r²SCAN molecular dynamics run on BN, N primary knock-on atom (PKA), hexagonal BN structure, atom with 3 B neighbours, 192 atoms at 0 K, lattice from r2SCAN+rVV10, recoil direction [1 -0.55 -0.45 -0.43] (45° from a bond), passing 0.6 Å from the N atom 5.0 Å along the path (remark: not checked against measurements; from the kinematics of one head-on collision with a free atom) finished: minimum H ion energy to give the threshold recoil (for any lasting damage) = 94.6 eV, minimum He ion energy to give the threshold recoil (for any lasting damage) = 34.3 eV, minimum B ion energy to give the threshold recoil (for any lasting damage) = 24.1 eV, minimum F ion energy to give the threshold recoil (for any lasting damage) = 24.3 eV, minimum Ar ion energy to give the threshold recoil (for any lasting damage) = 30.8 eV, minimum As ion energy to give the threshold recoil (for any lasting damage) = 44.6 eV
r²SCAN molecular dynamics run on SiC (F-43m), C primary knock-on atom (PKA), [-0.2 -1 -0.57] recoil in a 184-atom cell at 0 K, 4-fold Si coordination, launched 29° from the vector to a bonded neighbour, initial line of flight passing 0.9 Å from the Si atom 1.6 Å ahead (remark: not checked against measurements; the damage lies in a narrow window, as a stronger kick left none; from the kinematics of one head-on collision with a free atom) finished: minimum H ion energy to give the threshold recoil (for any lasting damage) = 120 eV, minimum He ion energy to give the threshold recoil (for any lasting damage) = 45.6 eV, minimum B ion energy to give the threshold recoil (for any lasting damage) = 34.3 eV, minimum F ion energy to give the threshold recoil (for any lasting damage) = 36.0 eV, minimum Ar ion energy to give the threshold recoil (for any lasting damage) = 48.1 eV, minimum As ion energy to give the threshold recoil (for any lasting damage) = 71.8 eV